Calculations on the aqueous reaction B(NH2)2(NHB(OH)2) + H3PO4 → B(NH2)3 + P(O)(OH)2(OB(OH)2) (purely implicit solvation in pure water, undissociated molecules at 1 M) with r2SCAN-D4/SMD//B3LYP-D4 (remark: checked against only a few measurements) yield a Gibbs free energy of reaction at 25 °C of -19.2 kJ mol⁻¹.

Calculations on a Ga atom (with a share of the trapped electrons; neighbours O at 1.88, 1.88 and 1.97 Å; nearest metal Zn at 2.51 Å; 1.41 Å from the defect) at an O vacancy (charge 0; the missing O was bonded to 2 Ga and 1 Zn; nearest metals Ga at 1.4 Å, Zn at 1.4 Å, Ga at 2.1 Å, Zn at 3.5 Å and Zn at 3.6 Å) in InGaZnO4 quenched into the amorphous state at 3 K ps⁻¹ with HSE06 on r2SCAN geometries (remark: such values missed their lab check; a learned potential made the glass) yield a ⁷¹Ga quadrupolar coupling constant C_Q of -24.0 MHz and an electric field gradient asymmetry parameter of 0.83.

With DD-RSH-CAM, we obtain for the point defect As_N in hexagonal boron nitride (remark: a charge may not be stable) a max. stable charge state q of 2 e.

Calculations on the transition state in the aqueous oxidation of the Si-H bond of Si(GeH3)2(SiH3)-H (a cluster model of SiGe) by peracetic acid (3 further explicit waters, etchant at 1 mol/L, one-step oxidation; at this point: Si-O forms, H-O forms, Si-H breaks, O-O breaks and H transfer) with ωB97M-V/SMD//B3LYP-D4 (remark: probably too high, as this functional overestimates saddles with a long O-O bond) yield a Si-H Wiberg bond order (bond to the leaving group) of 0.63, an intrinsic atomic orbital partial charge on the central silicon atom of 0.13 e, an IAO partial charge of the leaving hydrogen atom of 0.01 e and a Wiberg index for the partially formed Si-O bond of 0.12.

Calculations on Gd-doped rutile TiO2 with 2 Gd replacing Ti and 1 O vacancy per 16 formula units (most stable of the configurations tested, unstressed, P1 space group) with DD-PBE0 on r2SCAN+rVV10 geometries (remark: not checked against measurements; the rutile cell is partly reconstructed; the rutile cell can't hold a distortion that may lower it; 4f levels left out) yield a calculated band-gap energy of 3.57 eV.

Calculations on a Zn atom (bonded to 4 O; 2.36 Å from the defect) at an O vacancy (charge 0; the missing O was bonded to 1 In, 1 Ga and 2 Zn; nearest metals Ga at 1.6 Å, In at 1.7 Å, Zn at 2.4 Å, Zn at 2.5 Å and Zn at 3.5 Å) in amorphous InGaZnO_x (In/Ga/Zn molar ratio 4/1/1) with r2SCAN meta-GGA (remark: such values missed their lab check; a learned potential made the glass; the sign means little, as η is near 1) yield an electric quadrupole interaction constant C_Q(⁶⁷Zn) of 26.2 MHz and an electric field gradient asymmetry parameter of 0.92.

With LAK on r2SCAN geometries, we obtain for an O atom (bonded to 3 In and 1 Zn; 3.71 Å from the defect) at an O vacancy holding two H (charge +2; as one H on metal and a hydroxyl; the missing O was bonded to 4 In; nearest metals In at 2.0 Å, In at 2.2 Å, In at 2.3 Å, In at 2.5 Å and Ga at 3.5 Å) in amorphous InGaZnO_x (In/Ga/Zn molar ratio 3/1/2) (remark: such values missed their lab check; a learned potential made the glass; includes a lasting rearrangement of the glass) a NQCC C_Q for ¹⁷O of -1.49 MHz.

Calculations on scission of surface-bound CH2NH2 into surface-bound CH2 and NH2 on the Ni/Si termination of NiSi(111) with r2SCAN+rVV10//rev-vdW-DF2 (remark: not checked against measurements) yield a ΔE_r (each adsorbed species calculated separately) of -0.86 eV.

Calculations on the N* adlayer on C54-TiSi2(131) (Si/Ti termination, a < b < c) (periodic surface cell of 1.11 square nanometres) with r2SCAN+rVV10//rev-vdW-DF2 (remark: not checked against measurements; lies above a mixture of thinner and denser layers in rev-vdW-DF2) yield a mean formation energy per adsorbate at 5.4 per nm², against N2(g) of -1.41 eV.

With r2SCAN on HSE06 geometries, we obtain for the point defect Cr_Hf in monoclinic hafnium dioxide (charge -2, spin 2, about C1 symmetry, nucleus: O with 2 Hf at 1.99 to 2.07 Å and 1 Cr at 2.00 Å, 2.0 Å from the atom with the most spin) a Voronoi spin population of the atom of 0.028 electrons.

With HSE06 on r2SCAN geometries, we obtain for an O atom (bonded to 1 In and 2 Ga; 3.78 Å from the defect) at an O vacancy holding two H (charge 0; as two H on metals; the missing O was bonded to 3 In; nearest metals In at 2.0 Å, In at 2.2 Å, In at 2.3 Å, Ga at 3.0 Å and Zn at 3.1 Å) in amorphous In-Ga-Zn oxide (In:Ga:Zn = 4:2:3) (remark: such values missed their lab check; a learned potential made the glass) a NQCC C_Q for ¹⁷O of 5.34 MHz.

Calculations on AlMe2Cl adsorbed on GaN(0001), with OH on three in four of the top Ga atoms and H2O on the rest (coverage 0.95 per nm², intact) with HSE06-D3//r2SCAN+rVV10 (remark: not checked against measurements; the slab has an unscreened polarization field; the surface is metastable, as it has a lower form) yield an adsorption energy relative to ½ [AlMe2Cl]2 of -1.09 eV.

Calculations on vapor-phase SiH2 insertion into a bond of YCl3 producing Y(SiH2Cl)Cl2 with ωB97X-D3(BJ) (remark: the bond is only partly broken in the product) yield a product Y-Cl distance for the bond that was broken of 2.62 Å, a Mayer's bond order for the ruptured yttrium-chlorine bond in the reaction product of 0.53, an Y–Si internuclear separation for the product's new bond of 2.79 Å, a BO_Mayer(Y–Si) of the new bond in the product of 0.64, a Si–Cl internuclear separation for the product's new bond of 2.27 Å and a BO_Mayer(Si–Cl) of the new bond in the product of 0.70.

Calculations on the Ar + Zn system (two neutral atoms in free space) (lowest-energy state found, classical scattering from the repulsive branch, Ar incident on Zn at rest, as a function of laboratory energy) with scalar-relativistic r2SCAN (remark: not checked against measurements) yield an elastic stopping cross section at 161 eV of 255 eV Å², an elastic stopping cross section at 483 eV of 440 eV Å², an elastic stopping cross section at 1611 eV of 765 eV Å² and an elastic stopping cross section at 4833 eV of 1110 eV Å².

Calculations on one Sn atom on free-standing graphene with a six-atom hole (one ring) whose 6 rim atoms are replaced by N with r2SCAN+rVV10 (remark: not checked against measurements; the atom falls into the opening, which then holds it; leaving the opening costs more) yield a barrier to cross the sheet from its landing position of 0.00 eV.

With ωB97M-V//ωB97X-D3(BJ), we obtain for gas-phase CClBr2 fragmenting into CBr2 and atomic chlorine (remark: not checked against measurements) a bond dissociation energy D_0 of 2.97 eV.